Simulation summary

As26Ga27N (space group P1), Ga vacancy, 1a (0.52, 0.04, 0.84) by r2SCAN with HSE06 band edges → number of unpaired electrons in the +1 charge state 0.00, number of unpaired electrons in the -2 charge state 1, number of unpaired electrons in the -3 charge state 0.00
GeMg2N4Sn (space group Pmn21), Ni replacing Sn by r2SCAN with HSE06 band edges → number of unpaired electrons in the 0 charge state 4, number of unpaired electrons in the -1 charge state 3
AgSbF6 (space group Ia-3), F vacancy by r2SCAN with HSE06 band edges → number of unpaired electrons in the +1 charge state 0.00, number of unpaired electrons in the 0 charge state 1, number of unpaired electrons in the -1 charge state 0.00
beta-V2O5 (space group P21/m), Ti on V's site, site 2e at 0.2 0.25 0.4 by r2SCAN+rVV10 with HSE06 band edges → number of unpaired electrons in the +2 charge state 1, number of unpaired electrons in the +1 charge state 0.00, number of unpaired electrons in the -1 charge state 0.00
In2Se6Zn3 (space group R3), Sn replacing In, 3a (0, 0, 0.5) by r2SCAN+rVV10 with HSE06 band edges (remark: further charges may be stable) → number of unpaired electrons in the +1 charge state 0.00, number of unpaired electrons in the 0 charge state 1
α-magnesium pyrovanadate, H at an interstitial site by r2SCAN with HSE06 band edges → number of unpaired electrons in the +1 charge state 0.00, number of unpaired electrons in the 0 charge state 1
titanite-type AlCaFO4Si, S replacing F by r2SCAN with HSE06 band edges (remark: further charges may be stable) → number of unpaired electrons in the +3 charge state 0.00, number of unpaired electrons in the +1 charge state 0.00, number of unpaired electrons in the 0 charge state 1, number of unpaired electrons in the -1 charge state 0.00
LiNbO3-type lithium tantalate, F at an interstitial site by r2SCAN with HSE06 band edges → number of unpaired electrons in the +3 charge state 0.00, number of unpaired electrons in the +2 charge state 1, number of unpaired electrons in the +1 charge state 0.00, number of unpaired electrons in the -1 charge state 0.00